We ran optB88-vdW//r2SCAN+rVV10 on the reaction Si-H* + Hf(MeCp)2Me(OMe) → Si-Hf(MeCp)2(OMe)* + CH4 (Hf(MeCp)2Me(OMe) = methoxo(methyl)bis(methylcyclopentadienyl)hafnium) on α-cristobalite SiO2(101) with 4.9 Si-H per nm² (1.63 nm² cell) (remark: r2SCAN+rVV10 missed its lab check on barriers) and found that its ETS − EIS, with the adsorbed state as initial state (IS) is 1.80 eV and its energy of the transition state with respect to the separated reactants is 0.96 eV.
We ran rev-vdW-DF2//r2SCAN+rVV10 on the reaction SiH3Cl → SiH3* + Cl* (opening one of the surface's Si-Ge bonds) on Si0.5Ge0.5(100)-(2×1), with one Cl on each dimer atom (1.22 nm² cell) (remark: r2SCAN+rVV10 missed its lab check on barriers; a lower path may exist; one random arrangement of the alloy) and found that its ETS − EIS, with the adsorbed state as initial state (IS) is 2.20 eV and its energy of the transition state with respect to the separated reactants is 2.01 eV.
When the reaction Mo(PhEt)(PhEt·H)* + H2 → MoH(PhEt)* + PhEt·H2 on amorphous TiO2 with 4.1 OH per nm², carrying the product of O-H* + Mo(PhEt)2 → O-Mo(PhEt)(PhEt·H)* (1.46 nm² cell) is calculated with r2SCAN+rVV10 (remark: not checked against measurements; a lower path may exist; one patch of a glass that a learned potential made; other bonds change too; the precursor's own reaction is doubtful), the ETS − EIS, with the adsorbed state as initial state (IS) is 0.78 eV and the energy of the transition state with respect to the separated reactants is 0.69 eV.
We ran optB88-vdW//r2SCAN+rVV10 on the reaction Si-H* + GeCl4 → Si-Cl* + GeHCl3 on Si(110) covered by a monolayer of hydrogen (one atom bound to each uppermost Si) (simulation cell cross-section 1.25 nm²) (remark: r2SCAN+rVV10 missed its lab check on barriers) and found that its ETS − EIS, with the adsorbed state as initial state (IS) is 1.64 eV and its energy of the transition state with respect to the separated reactants is 1.20 eV.
We ran rev-vdW-DF2//r2SCAN+rVV10 on the reaction Mo(PhEt)2 → Mo(PhEt)* + PhEt (Mo(PhEt)2 = bis(ethylbenzene)molybdenum) on amorphous WO3 with 4.1 OH per nm² (a model of tungsten's native oxide) (1.46 nm² cell) (remark: r2SCAN+rVV10 missed its lab check on barriers; a lower path may exist; an electron probably moves on adsorption; from a constrained structure, not a true saddle; its electronic state is in doubt; one patch of a glass that a learned potential made; the adsorbed molecule is an ion) and found that its ETS − EIS, with the adsorbed state as initial state (IS) is 1.02 eV.
When the reaction MoO2(acac)2 → C10H13MoO6* + H* (by C-H scission, on the surface's metal atoms; MoO2(acac)2 = bis(acetylacetonato)dioxomolybdenum) on TiN(100) (clean surface) (simulation cell cross-section 1.78 nm²) is calculated with rev-vdW-DF2//r2SCAN+rVV10 (remark: r2SCAN+rVV10 missed its lab check on barriers; crowded by its periodic images; the adsorbed molecule has a nearly broken bond), the ETS − EIS, with the adsorbed state as initial state (IS) is 1.25 eV.
We ran r2SCAN+rVV10 on the reaction O-H* + Ru(chd)(CO)3 → O-Ru(CO)3(chd·H)* (Ru(chd)(CO)3 = tricarbonyl(1,3-cyclohexadiene)ruthenium) on disordered RuO2/Ru(0001) with 3.8 OH nm⁻², a stand-in for ruthenium's native oxide (simulation cell cross-section 1.57 nm²) (remark: this method missed its lab check on barriers; a lower, reacted state exists; one patch of a glass that a learned potential made; other bonds change too) and found that its ETS − EIS, with the adsorbed state as initial state (IS) is 1.19 eV.
When the reaction MoH2(C5H5)* + H2 → MoH3(C5H5)* + H* (with that H on an atom that held the fragment) on amorphous Si3N4 with 4.3 NH2 and 4.3 NH per nm², carrying the product of N-H* + MoCp2H2 → N-MoH2(C5H5)* + CpH (1.16 nm² cell) is calculated with optB88-vdW//r2SCAN+rVV10 (remark: not checked against measurements; includes a rearrangement of the surface; its edge-sharing tetrahedra may be unusually reactive; one patch of a glass that a learned potential made; the slab has a lower form), the ETS − EIS, with the adsorbed state as initial state (IS) is 0.82 eV.
We ran HSE06-D3(BJ)//r2SCAN+rVV10 on the reaction O-H* + MoO2(acac)2 → O-MoO2(acac)* + Hacac (MoO2(acac)2 = bis(acetylacetonato)dioxomolybdenum) at a full inhibitor layer of acetic acid (bound by AcOH + OH* → C2H3O2* + H2O; 5.4 per nm²) on amorphous Al2O3 film surface with an areal OH density of 7.2/nm² (simulation cell cross-section 1.11 nm²) (remark: not checked against measurements; crowded by its periodic images; one patch of a glass that a learned potential made; the inhibitors move aside, over an unknown barrier; the reference layer relaxed to a lower form; the slab has a lower form) and found that its ETS − EIS, with the adsorbed state as initial state (IS) is 2.77 eV.
We ran rev-vdW-DF2//r2SCAN+rVV10 on the reaction C2H5S* + H2O → C2H6S + OH* at a full inhibitor layer of diethyl sulfide (bound by Et2S → C2H5S* + C2H5*; 2.7 per nm²) on clean W(110) (simulation cell cross-section 1.48 nm²) (remark: r2SCAN+rVV10 missed its lab check on layers' densities and losses; the reference surface relaxed to a lower form) and found that its ETS − EIS, with the adsorbed state as initial state (IS) is 0.67 eV, its energy of the transition state with respect to the separated reactants is 0.37 eV, its reaction energy before product desorption, relative to the separated reactants is 0.11 eV, its overall energy change of reaction from isolated reactants to isolated products is 1.64 eV, its reaction energy between isolated reactants and isolated products, surface annealed is 1.27 eV and its energy required to desorb the gaseous product is 1.54 eV.
We ran HSE06-D3(BJ)//r2SCAN+rVV10 on the reaction O-H* + HfCp(NMe2)3 → O-Hf(C5H5)(NMe2)2* + HNMe2 (HfCp(NMe2)3 = (cyclopentadienyl)tris(dimethylamido)hafnium) on 4H-SiC(0001), with one OH on each top Si atom (0.98 nm² cell) (remark: r2SCAN+rVV10 missed its lab check on barriers; a higher saddle may lie on the way; on the hexagonally stacked one of this polytype's two terraces) and found that its ETS − EIS, with the adsorbed state as initial state (IS) is 0.23 eV and its energy of the transition state with respect to the separated reactants is -0.58 eV.
When the reaction O-H* + Hf(NEtMe)4 → O-Hf(NEtMe)3* + HNEtMe (Hf(NEtMe)4 = tetrakis(ethylmethylamido)hafnium) on hydroxylated wurtzite ZnO(0001), with 5.6 bridging OH per nm² (1.08 nm² cell) is calculated with r2SCAN+rVV10 (remark: this method missed its lab check on barriers; crowded by its periodic images; includes a rearrangement of the surface; other bonds change too; the polar slab has an unscreened field), the ETS − EIS, with the adsorbed state as initial state (IS) is 0.64 eV.
When the reaction Ir(MeCp)(chd) → C12H14Ir* + H* (by C-H scission; Ir(MeCp)(chd) = (1,3-cyclohexadiene)(methylcyclopentadienyl)iridium) on bare Ru(0001) (1.01 nm² cell) is calculated with optB88-vdW//r2SCAN+rVV10 (remark: r2SCAN+rVV10 missed its lab check on barriers; a higher saddle may lie on the way; crowded by its periodic images; the adsorbed molecule has a nearly broken bond), the ETS − EIS, with the adsorbed state as initial state (IS) is 0.94 eV.
We ran r2SCAN+rVV10 on the reaction Ru(EtCp)(dmpd) → Ru(EtCp)* + dmpd* (Ru(EtCp)(dmpd) = (2,4-dimethylpentadienyl)(ethylcyclopentadienyl)ruthenium) on pristine cubic TaN(100), distorted (simulation cell cross-section 1.54 nm²) (remark: this method missed its lab check on barriers; a higher saddle may lie on the way; a structure isn't fully relaxed; an unconfirmed saddle; crowded by its periodic images; its electronic state is in doubt; the adsorbed molecule has a nearly broken bond; the ideal slab's distortion is peculiar to this cell) and found that its ETS − EIS, with the adsorbed state as initial state (IS) is 1.85 eV.
We ran ωB97M-V//r2SCAN+rVV10 on the reaction MoF5* + H2 → MoHF4* + HF on model native oxide of Mo (amorphous MoO3, 4.1 OH per nm²) bearing O-MoF5* from O-H* + MoF6 → O-MoF5* + HF (simulation cell cross-section 1.46 nm²) (remark: not checked against measurements; from a constrained structure, not a true saddle; one patch of a glass that a learned potential made; the precursor's own reaction is doubtful) and found that its ETS − EIS, with the adsorbed state as initial state (IS) is 1.61 eV and its energy of the transition state with respect to the separated reactants is 1.52 eV.
When the reaction F* + HfCl4 → Cl* + HfFCl3 on amorphous HfO2 slab terminated by 6.7 F per nm² (simulation cell cross-section 1.19 nm²) is calculated with ωB97M-V//r2SCAN+rVV10 (remark: r2SCAN+rVV10 missed its lab check on barriers; includes a rearrangement of the surface; one patch of a glass that a learned potential made; the saddle may be that of another motion; the slab has a lower form), the ETS − EIS, with the adsorbed state as initial state (IS) is 0.92 eV.
We ran rev-vdW-DF2//r2SCAN+rVV10 on the reaction [C4H11O3Si]H* + MoCl5 → [C4H11O3Si]MoCl4* + HCl at a full inhibitor layer of butyltrihydroxysilane (bound by Si(nBu)(OH)3 → SiC4H11O3* + ½ H2; 5.2 per nm²) on clean Mo(110) (simulation cell cross-section 1.54 nm²) (remark: not checked against measurements; an unconfirmed saddle; the adsorbed precursor is ionized, so this holds only at about one per cell; the reference layer relaxed to a lower form) and found that its ETS − EIS, with the adsorbed state as initial state (IS) is 1.69 eV.
We ran optB88-vdW//r2SCAN+rVV10 on the reaction Mn(EtCp)2 → Mn(EtCp)* + EtCp* (Mn(EtCp)2 = bis(ethylcyclopentadienyl)manganese) on clean Cu(111) (simulation cell cross-section 0.88 nm²) (remark: r2SCAN+rVV10 missed its lab check on barriers; crowded by its periodic images; includes a change of spin, on which the methods differ by about 1 eV) and found that its ETS − EIS, with the adsorbed state as initial state (IS) is 1.02 eV.
When the reaction Si2H6 → SiH2(SiH3)* + H* on clean p(2×2)-reconstructed Ge(100) surface with asymmetric dimers (simulation cell cross-section 1.28 nm²) is calculated with HSE06-D3(BJ)//r2SCAN+rVV10 (remark: r2SCAN+rVV10 missed its lab check on barriers; a lower path may exist), the ETS − EIS, with the adsorbed state as initial state (IS) is 0.61 eV and the energy of the transition state with respect to the separated reactants is -0.13 eV.
When the reaction Ru(Et-chd)* + H2 → RuH(Et-chd·H)* on amorphous Ta2O5 with 4.7 OH per nm², carrying the product of Ru(PhEt)(Et-chd) → RuC8H12* + C8H10* (and then C8H10 leaves to the gas) (1.27 nm² cell) is calculated with HSE06-D3(BJ)//r2SCAN+rVV10 (remark: not checked against measurements; a barrierless path may exist; a lower path may exist; includes a rearrangement of the surface; one patch of a glass that a learned potential made; the precursor's own reaction is doubtful; the slab has a lower form), the ETS − EIS, with the adsorbed state as initial state (IS) is 0.85 eV.
When the reaction O-H* + Ru(dmbd)(CO)3 → O-Ru(CO)3(dmbd·H)* (Ru(dmbd)(CO)3 = tricarbonyl(2,3-dimethylbutadiene)ruthenium) on amorphous InGaZnO4 with 6.9 OH per nm² (1.16 nm² cell) is calculated with rev-vdW-DF2//r2SCAN+rVV10 (remark: r2SCAN+rVV10 missed its lab check on barriers; a lower path may exist; one patch of a glass that a learned potential made; the slab has a lower form), the ETS − EIS, with the adsorbed state as initial state (IS) is 1.71 eV and the energy of the transition state with respect to the separated reactants is 0.98 eV.
We ran RPBE//r2SCAN+rVV10 on the reaction Ru(EtCp)2 → C14H17Ru* + H* (by C-H scission; Ru(EtCp)2 = bis(ethylcyclopentadienyl)ruthenium) on clean Rh(111) (simulation cell cross-section 0.99 nm²) (remark: r2SCAN+rVV10 missed its lab check on barriers; a higher saddle may lie on the way; crowded by its periodic images; its electronic state is in doubt; r2SCAN+rVV10's magnetism here may be an artefact; the adsorbed molecule has a nearly broken bond) and found that its ETS − EIS, with the adsorbed state as initial state (IS) is 0.88 eV.
When the reaction O-H* + Ru(EtCp)2 → O-Ru(EtCp)* + EtCpH (Ru(EtCp)2 = bis(ethylcyclopentadienyl)ruthenium) on OH-terminated hexagonal La2O3(0001) at a coverage of 10.0 OH nm⁻² (simulation cell cross-section 1.20 nm²) is calculated with rev-vdW-DF2//r2SCAN+rVV10 (remark: r2SCAN+rVV10 missed its lab check on barriers; the slab has a lower form; the surface has many forms, and lower ones may exist), the ETS − EIS, with the adsorbed state as initial state (IS) is 2.26 eV and the energy of the transition state with respect to the separated reactants is 1.45 eV.
We ran optB88-vdW//r2SCAN+rVV10 on the reaction C4H9S* → C4H8 + SH* at a full inhibitor layer of butanethiol (bound by BuSH → C4H9S* + H*; 2.5 per nm²) on bare TiC(100) (1.21 nm² cell) (remark: r2SCAN+rVV10 missed its lab check on layers' densities and losses) and found that its activation energy barrier is 1.35 eV.
We ran RPBE//r2SCAN+rVV10 on the reaction Ru(EtCp)(dmpd) → C14H19Ru* + H* (by C-H scission; Ru(EtCp)(dmpd) = (2,4-dimethylpentadienyl)(ethylcyclopentadienyl)ruthenium) on clean Pt(111) (simulation cell cross-section 1.07 nm²) (remark: r2SCAN+rVV10 missed its lab check on barriers; a higher saddle may lie on the way; crowded by its periodic images; its electronic state is in doubt; the adsorbed molecule has a nearly broken bond) and found that its ETS − EIS, with the adsorbed state as initial state (IS) is 0.79 eV.